Formula & Space group & Case & Method & Remark & Surface energy per unit area [J/m^2] \\
\hline
NbV$_2$ (10-10) & P6$_3$/mmc & 8.7 Å thick film & PET-OMAD-S (machine-learned potential) & - & 2.5 \\
Zr$_2$Sn (001) & Pnma & 13.7 Å thick film & r2SCAN+SOC & doubtful: it includes the strain energy of another functional's geometry & 1.8 \\
lead(II) oxide (010) & P2$_1$2$_1$2$_1$ & 8.2 Å thick film & HSE06 & doubtful: a label or description may not fit the structure that was computed & 0.2 \\
MgPdAuZn (110) & F-43m & 8.8 Å thick film & rMS-RPBEl & doubtful: it includes the strain energy of another functional's geometry & 1.0 \\
NbMnAs (10-10) & P-62m & 22.3 Å thick film & PET-OMat-S (machine-learned potential) & not the ground state & 1.8 \\
Co$_3$Al (110) & Fm-3m & 5.9 Å thick film & WC & doubtful: it includes the strain energy of another functional's geometry & 2.8 \\
LiLuSTe (11-20) & P3m1 & 8.2 Å thick film & HISS+SOC & doubtful: it includes the strain energy of another functional's geometry & 0.6 \\
BaYNO & Pca21 & (010) surface, 8.4 Å film & SevenNet-0 (machine-learned potential) & - & 0.3 \\
Mg$_2$Zn$_3$S$_4$Te (11-20) & R3m & 3.9 Å thick film & r2SCAN & - & 0.3 \\
BaMgGe (110) & P2$_1$3 & 5.1 Å thick film & HSE06 & - & 0.5 \\
HfGaAl (001) & P4/nmm & 7.0 Å thick film & MACE-MPA-0 (machine-learned potential) & - & 1.5 \\
Au$_2$Ag$_3$In$_2$ (100) & C2/m & 9.6 Å thick film & OFR2 & doubtful: it includes the strain energy of another functional's geometry & 0.8 \\